DFT results

According to HSE06, interstitial Pt in α-quartz SiO2 (P3221) (charge -1, spin 1/2, about C1 symmetry, nucleus: O with 2 Si at 1.61 to 1.72 Å, 2.84 Å from the atom with the most spin) (remark: this charge is never the stable one) has a principal ¹⁷O hyperfine value (smallest in size) of -14.6 MHz, a principal ¹⁷O hyperfine value (middle in size) of -14.8 MHz, a principal ¹⁷O hyperfine value (largest in size) of -38.2 MHz and a core-polarization part of the isotropic ¹⁷O hyperfine coupling of 6.15 MHz.